Computed values

Q: What does B3LYP-D4/C-PCM with no outer waters give for aqueous CH4N2O (singlet; ligand, in any protonation state: urea)?
A: The N-H bond length of the most positive H is 1.014 Å and the zero-point energy is 162.2 kJ/mol.

Q: What does rev-vdW-DF2 give for the reaction (Cp)* → cyclo[CCHCHCHCH]* + H* on Ru/Si-terminated CsCl-type RuSi(110) (remark: this method missed its lab check; the barrier may be too low, as DFT didn't follow the whole path)?
A: The activation barrier from the adsorbed reactant is 1.13 eV.